Computed values

NaCaTlSn intermetallic (F-43m, #216) was studied in r²SCAN, where its valence-band separation E_v1 − E_v2 equals 0.37 eV.
Within r2SCAN+rVV10, AgPSe4 (P-1, #2) is found to have a valence-band separation E_v1 − E_v2 of 0.23 eV.
Fr3Rb2AtO6 (C2/m, #12) was studied in r²SCAN, where its valence-band separation E_v1 − E_v2 equals 0.00 eV.
Within r²SCAN, the lithium lead oxide Li2PbO3 (C2/c, #15) is found to have a valence-band separation E_v1 − E_v2 of 0.00 eV.
BaSb2O6 (P-31m, #162) was studied in r²SCAN, where its valence-band separation E_v1 − E_v2 equals 0.01 eV.
CoAsS (P2_13, #198) was studied in r²SCAN, where its valence-band separation E_v1 − E_v2 equals 0.13 eV.
Ca2GeI6 (P-31m, #162) was studied in r2SCAN+rVV10, where its valence-band separation E_v1 − E_v2 equals 0.68 eV.
Within r2SCAN+rVV10, C10H2Ag4O8 (P2_1/c, #14) is found to have a valence-band separation E_v1 − E_v2 of 0.09 eV.